Calculations on orthorhombic YNiLi (Pmma) (at the lattice parameters of YNiCu) with WC yield a density of states within about 0.2 eV of the Fermi level of 0.683 states/eV per atom. Calculations on hexagonal Sc2BiSb (P-6m2) with DFT-HSE06 yield a density of states within about 0.4 eV of the Fermi level of 0.151 states/eV per atom.